Simulation summary

formula & space group & theory & result \\
\hline
ZrPd$_{6}$Cu & P4/mmm & r²SCAN & D$_{calc}$ 10.87 g/cc; E$_{hull}$ (compound itself excluded from the hull) 21 meV/atom; cohesive energy per atom 4.75 eV/atom; DOS at the Fermi level 0.65 per eV per atom \\
CaMg30FeO32 & P4/mmm & r2SCAN+U & D$_{calc}$ 3.66 g/cc; E$_{hull}$ (compound itself excluded from the hull) 19 meV/atom \\